Formula	Symmetry	Theory	Theoretical band-gap energy [eV]
KSbO3	R-3	PBEsol	2.61